Simulation summary

Formula; Space group; Method; Remark; Result
C2H8N2O3; Pna2_1, No. 33; r2SCAN+rVV10; -; "electrons per atom (filled shells, C 2p) 3.2; band centre from the valence band top (filled shells, C 2p) -4.70 eV; electrons per atom (filled shells, H 1s) 0.6; band centre from the valence band top (filled shells, H 1s) -5.47 eV; electrons per atom (filled shells, O 2p) 4.5; band centre from the valence band top (filled shells, O 2p) -2.87 eV"
Ta2MnAl3; P6_3/mmc, No. 194; DFT (r2SCAN); -; resistivity times mean free path along worst axis 31.1 ×10⁻¹⁶ Ω m²
Ca2Rh4CuAs3; P-4m2, No. 115; DFT (r2SCAN); -; "elastic constant (C11) 166 GPa; elastic constant (C12) 102 GPa; elastic constant (C13) 121 GPa; elastic constant (C33) 190 GPa; elastic constant (C44) 37.9 GPa; elastic constant (C66) 48.8 GPa"
C12H8AgF6N6P; P-1, No. 2; hybrid DFT (HSE06); -; "calculated least direct gap 1.62 eV; calculated band gap with spin-orbit coupling 1.59 eV"
LaNiRhP2; P4/nmm, No. 129; DFT (r2SCAN); metallic, and in good metals electrons carry most of the heat; "bulk over shear modulus 2.18; longitudinal sound speed 5.66 km/s; transverse sound speed 3.02 km/s; mean sound speed 3.37 km/s; Debye temperature 395 K; minimum lattice thermal conductivity 1.0 W/(m K)"
PtAuBi; F-43m, No. 216; DFT (r2SCAN); -; "nearest neighbours (Pt–Au) 2.80 Å; nearest neighbours (Pt–Bi) 2.80 Å"
VPd3Au12; P4/mmm; DFT (r2SCAN); -; "states at the Fermi level per eV per atom of its element (V 3d) 2.02; states at the Fermi level per eV per atom of its element (Pd 4d) 0.16; states at the Fermi level per eV per atom of its element (Au 5d) 0.17"
La2Rh3Ga2; Cmcm, No. 63; DFT (r2SCAN); -; "colour CIELAB (L*) 79; colour CIELAB (a*) 2; colour CIELAB (b*) 2; colour CIELAB (C*) 3"
Sr2Ir3Sn5; Ibam; DFT (r2SCAN); -; "mean Bader basin volume (Sr) 18.7 Å³; mean Bader basin volume (Ir) 26.5 Å³; mean Bader basin volume (Sn) 22.8 Å³"
Sc6Fe2Bi; Immm, No. 71; DFT (r2SCAN); -; states at Fermi level with spin-orbit coupling 0.63 per eV per atom
ZrVAl; Amm2; DFT (r2SCAN); -; "states at the Fermi level per eV per atom of its element (Zr 4d) 0.88; states at the Fermi level per eV per atom of its element (V 3d) 0.83; states at the Fermi level per eV per atom of its element (Al 3p) 0.22"
Bi3O4F; R-3m, No. 166; DFT (r2SCAN); -; mean electron mass 0.53 m_e
Hf5CoAs3; Pnma, No. 62; DFT (r2SCAN); -; energy of formation -0.94 eV/atom
BaSrGa2Si2; P6_3/mmc, No. 194; DFT (r2SCAN); -; "shear modulus 44.9 GPa; Young's modulus 106 GPa; Poisson ratio 0.19; density 4.61 g/cm³; hydrostatic bulk modulus 55.0 GPa; universal anisotropy index 0.15"
BaLa2FeS5; I4/mcm, No. 140; DFT (r2SCAN); -; "bulk over shear modulus 1.74; longitudinal sound speed 4.77 km/s; transverse sound speed 2.72 km/s; mean sound speed 3.02 km/s; Debye temperature 312 K; minimum lattice thermal conductivity 0.68 W/(m K)"
V12NiPt3; Pmmm, No. 47; DFT (r2SCAN); -; "mean Bader basin volume (V) 11.0 Å³; mean Bader basin volume (Ni) 16.4 Å³; mean Bader basin volume (Pt) 22.3 Å³"
Hg2SnCl2; R-3m, No. 166; r2SCAN+rVV10; -; "hole mass (in the ab plane) 1.5 m_e; hole mass (along c) 0.44 m_e"
RbLi2SbS4; I-42m; r2SCAN+rVV10 shifted to the HSE06 gap; -; "refractive index at 589 nm (across c) 2.20; refractive index at 589 nm (along c) 2.16"
Mn2PdPt; I4/mmm, No. 139; DFT (r2SCAN); -; "permittivity at 633 nm (ε1) 11; permittivity at 633 nm (ε2) 52"
NaBiCrMoO8; I-4, No. 82; DFT (r2SCAN); -; "nearest neighbours (Cr–O) 1.65 Å; nearest neighbours (Mo–O) 1.77 Å; nearest neighbours (Bi–O) 2.41 Å; nearest neighbours (Na–O) 2.48 Å"
MnPdTe4; C2/m, No. 12; r2SCAN+rVV10; -; states at Fermi level with spin-orbit coupling 0.41 per eV per atom
MnPtAl; P6_3/mmc, No. 194; DFT (r2SCAN); -; "permittivity at 633 nm (ε1) -4.4; permittivity at 633 nm (ε2) 18"
Ca2ZnO2Br2; I4/mmm, No. 139; r2SCAN+rVV10; -; volume 18.4 Å³/atom
AgMgGaF6; P-31c, No. 163; DFT (r2SCAN); -; "electrons per atom (filled shells, F 2p) 5.7; band centre from the valence band top (filled shells, F 2p) -4.30 eV"
C12H24CaCl2N6O7; C2, No. 5; r2SCAN+rVV10; -; "quadrupole coupling size (Cl) 4.69 MHz; highest NQR line (Cl) 2.64 MHz"
C12H9BrO; Cc, No. 9; r2SCAN+rVV10; -; "mean Bader basin volume (C) 10.8 Å³; mean Bader basin volume (H) 6.5 Å³; mean Bader basin volume (O) 14.9 Å³; mean Bader basin volume (Br) 38.6 Å³"
Li3Ce2ScSe6; C2/m, No. 12; DFT (r2SCAN); -; "field gradient Vzz (Sc) -0.18 ×10²¹ V/m²; field gradient's asymmetry (Sc) 0.48; quadrupole coupling size (Sc) 0.957 MHz; highest NQR line (Sc) 0.200 MHz"
Y2CoGe6; Amm2; DFT (r2SCAN); -; "nearest neighbours (Co–Ge) 2.27 Å; nearest neighbours (Ge–Ge) 2.48 Å; nearest neighbours (Y–Ge) 2.99 Å"
InTeI; P21/c; r2SCAN shifted to the HSE06 gap + SOC; -; "refractive index at long wavelengths 2.53; electronic permittivity 6.40; refractive index at 589 nm 2.90; birefringence at long wavelengths 0.183; birefringence at 589 nm 0.310; onset of direct absorption at 1 per μm 2.27 eV"
CoCrSe3; Cmc21; DFT (r2SCAN); -; energy of formation -0.50 eV/atom
Ba3Sc2AmO9; P-3m1; DFT (r2SCAN); -; "energy above hull 0.0 meV/atom; cohesive energy 6.00 eV/atom; density 6.67 g/cm³; formation energy with spin-orbit coupling -3.252 eV/atom"
C14H14Cl2Zr; C2/c; r2SCAN + SOC; -; "valence spin splitting 0.00 meV; valence spin splitting coefficient α 0.00 eV Å; conduction spin splitting 0.00 meV; conduction spin splitting coefficient α 0.00 eV Å"